Calculated properties

clean Si(001)-2×1 with rebonded SB steps, reaction SiHCl3(g) → SiCl3* + H* (dissociative adsorption) at the two atoms of the upper terrace's last dimer (bare Si and bare Si), 4.73 nm² cell by RPBE//r2SCAN+rVV10 (remark: not checked against measurements; the steps were kept buckled, though a level form with spins is lower in some methods) => adsorption energy before reaction (negative if bound) 0.18 eV, reaction energy (from the separated reactants to the product) -1.56 eV
non-crystalline SiO2 with 4.1 surface OH per nm², reaction O-H* + Si2H6 → O-SiH3* + SiH4 (first ligand exchange), cell cross-section 1.45 nm² parallel to the surface by rev-vdW-DF2//r2SCAN+rVV10 (remark: not checked against measurements; one patch of a glass that a learned potential made) => adsorption energy before reaction (negative if bound) -0.52 eV, reaction energy (from the separated reactants to the separated products) -1.02 eV, reaction energy (from the separated reactants to the adsorbed products, before desorption) -1.32 eV, desorption energy of the gaseous product 0.30 eV